Simulation summary

| compound | case | method | remark | estimated asymptotic outward kinetic energy of F for an initial recoil energy of 6.491 eV [eV] |
|---|---|---|---|---|
| initially bare TiN(100), then modified (N replaced by 3 F: 1.4 per nm²) | recoil ejection of F from the surface, kick along the outward normal to the F atom, which has 1 F-Ti bond to the surface and is outermost, 0.71 nm² cell at 0 K | r2SCAN molecular dynamics | not checked against measurements; the fragment may still share charge with the slab where its flight was stopped | 0.23 |